Computed values

Compound  Case  Functional  Remark  Result
gaseous P(vinyl)  name: vinylphosphorus  binary-encounter-Bethe (BEB) theory on Hartree-Fock orbitals with an ωB97M-V threshold  not checked against measurements  Maxwellian electron-impact ionization rate coefficient at Te = 2 eV 3.6e-16 m³/s; Maxwellian electron-impact ionization rate coefficient at Te = 3 eV 2.6e-15 m³/s; Maxwellian electron-impact ionization rate coefficient at Te = 5 eV 1.5e-14 m³/s; Maxwellian electron-impact ionization rate coefficient at Te = 10 eV 6.7e-14 m³/s
tetragonal P42/nmc ZrO2 with Mg substituting 6.25% of the cation sites and charge-compensating vacancies on 3.12% of the O sites  stress-free, one quasi-random Zr30Mg2O62 cell  r2SCAN+rVV10  this method missed its lab check  orientationally averaged static dielectric constant, clamped cell 40.2; minimum principal value of the static relative permittivity tensor at fixed strain 20.7; intermediate principal value of the clamped static dielectric tensor 49.3; largest eigenvalue of the static dielectric tensor at fixed strain 50.7
bare Pt(111) surface relative to amorphous SiO2 with 4.1 OH nm⁻²  initial uptake of MoCl5 with no inhibitor, precursor at 10 Pa  transition-state theory on rev-vdW-DF2//r2SCAN+rVV10 (no better than guessing on published processes)  this method missed its lab check on sticking probabilities; first steps on ideal surfaces, not a film's selectivity; one patch of a glass that a learned potential made; the limits are for a further step that takes 1 s or no time; the slab has a lower form; this approach missed its lab check on selectivity; uptake on Pt(111) may be too high; uptake on SiO2 may be too low  minimum log10 ratio of the uptake rate on Pt(111) to that on SiO2 at 550 °C 0.3; upper limit of the log10 uptake-rate ratio Pt(111)/SiO2 at 550 °C 2.8
gas-phase reaction AlCl2(OEt) → AlCl2(OH) + C2H4  -  transition-state theory on CCSD(T)//PBE0-D3(BJ)  not checked against measurements  base-10 logarithm of the high-pressure limiting rate constant (in s⁻¹) at 200 °C -16.2; base-10 logarithm of the high-pressure limiting rate constant (in s⁻¹) at 300 °C -11.1; base-10 logarithm of the high-pressure limiting rate constant (in s⁻¹) at 400 °C -7.4
wurtzite-structure Al0.75Sc0.25N with 8.33% of its cation sites occupied by Lu  stress-free, one quasi-random Al32Sc12Lu4N48 cell  LDA  not checked against measurements  a lattice parameter 3.257 Å; unit-cell parameter c 4.950 Å
InGaZnO4 (amorphous)  reaction Zn-O + HF → Zn-F + H-O of one molecule with one Zn-O bond, at one 2.05 Å bond picked for a low transition state, with the attacked Zn bonded to 4 O, and the leaving O to 2 Ga and 2 Zn at angles of 99°, 113° and 126° to the bond  rev-vdW-DF2 on r2SCAN+rVV10 geometries  the same calculation in r2SCAN+rVV10 missed its lab check on reaction energies; a learned potential made the glass; other bonds change too; the search is unsure in glasses with a metal; the molecule falls apart with no barrier  product-state energy with the free molecule plus empty glass as the zero of energy (negative = more stable) -0.37 eV
non-crystalline In-Zn oxide of metal composition In:Zn = 2:1  O atom (bonded to 2 In and 1 Zn; to 3 In and 1 Zn without the defect; 2.64 Å from the defect) at interstitial H (charge -1; as H on metal; nearest metals In at 1.8 Å, In at 1.9 Å, Zn at 2.9 Å, In at 3.0 Å and Zn at 3.4 Å)  LAK on r2SCAN geometries  such values missed their lab check; a learned potential made the glass; usually not the lowest form at this charge  ¹⁷O NMR quadrupolar coupling parameter C_Q -2.05 MHz
a-SiO2 (4.1 OH/nm²)  MoOF4 adsorbed, 1.45 nm² cell  transition-state theory on r2SCAN+rVV10  not checked against measurements; one patch of a glass that a learned potential made; the slab has a lower form  Arrhenius Ea for molecular desorption at 250 °C 0.96 eV; log10(ν_des / s⁻¹) for desorption of the intact molecule at 250 °C 17.4; log10[k_des,mol (s⁻¹)] at 150 °C 5.9; log10[k_des,mol (s⁻¹)] at 250 °C 8.1; log10[k_des,mol (s⁻¹)] at 350 °C 9.6; log10[k_des,mol (s⁻¹)] at 450 °C 10.6